- AlInN₂ (010) [wurtzite (10-10)] on top of AlGaN₂ (100) [wurtzite (11-20)]: r²SCAN+rVV10 work of separation (WoS) 1.84 J/m^2, shortest interatomic distance across the interface 1.60 angstrom, interface dipole 0.11 eV
- P63/mmc TiSe(10-10) on I4/mmm WSi2(001): r²SCAN+rVV10 work of separation (WoS) 1.80 J/m^2, shortest interatomic distance across the interface 2.28 angstrom, junction contact potential -0.65 eV
- 4H-SiC with an a-SiO₁.₂₂N₀.₅₂ overlayer: r²SCAN with hybrid band edges (remark: a learned potential made the glass) ΔEv (barrier for holes) 0.978 eV
- SiO₂/Si(001) interface with La substituted for Si, modeled with a dimer, 1.69×10¹⁴ atoms/cm²: DFT-r2SCAN (remark: energies inside the insulator are largely the cost of charging the slab; a lone dopant may differ; an idealized interface; this method failed its lab check) relative energy when substituting for Si in the bulk-like region of Si (main interface site = 0) 2.53 eV, energy for Si-site substitution in the sixth atomic plane of Si with respect to the main interfacial site 2.53 eV, ΔE (substituting for Si in Si atomic layer 3, relative to the main interface site) 2.52 eV, energy difference between the Si-substitutional interface site and the main interface site (former minus latter) 1.10 eV, relative energy E_rel on a lattice site in the 1st atomic plane of Si (main interface site taken as zero) 0.00 eV, relative energy of an interstitial in the bulk of SiO₂ (main interface site as zero) 2.60 eV
- Ag₂BaGeS₄ (110) deposited on tetragonal ZrO₂ (100): r²SCAN+rVV10 with HSE06 band edges valence band offset ΔEv (positive if lower in ZrO₂) 3.01 eV, conduction band offset ΔEc (positive if lower in ZrO₂) -1.06 eV
- P21/c SrBiO3(010) on F-43m TiNiSn(110): r²SCAN+rVV10 with HSE06 band edges valence band offset ΔEv (positive if lower in TiNiSn) -0.89 eV, conduction band offset ΔEc (positive if lower in TiNiSn) -0.40 eV
- PbSnO3/PbZrO3 on Ba0.5Pb0.5HfO3(001): a dielectric-dependent hybrid + spin-orbit coupling (remark: this method failed a lab check: barrier for electrons) conduction band offset ΔEc (positive if lower in PbSnO₃) 0.788 eV
- Ir₃Si₄ (100) on top of Ti (10-11): r²SCAN+rVV10 work of separation (WoS) 4.52 J/m^2, shortest interatomic distance across the interface 2.44 angstrom, junction contact potential 0.56 eV
- AlGaN₂ (0001)–Li interface: r²SCAN with HSE06 band edges (remark: this method failed its lab check) electron Schottky barrier 0.76 eV, hole Schottky barrier 3.43 eV
- Os (0001)/ZnTiO₃ (0001) interface: r²SCAN+rVV10 (remark: this method failed a lab check: a work of adhesion's change between two substrates) interfacial cleavage energy 1.23 J/m^2, work of adhesion (limited to the metal's work of cohesion) 1.23 J/m^2, wetting angle θ 131 degrees
- trigonal SiO₂ (01-11) on top of Ti (10-10): r²SCAN+rVV10 (remark: this method missed its lab check) zero-frequency relative permittivity of the film's bulk crystal in the out-of-plane direction 4.59, bulk high-frequency dielectric constant of the film material along the film normal 2.44
- Pnma NiGe(101) on Pmn21 Ag3AsS4(010): r²SCAN+rVV10 (remark: this method failed a lab check: work of separation) work of separation (WoS) 1.24 J/m^2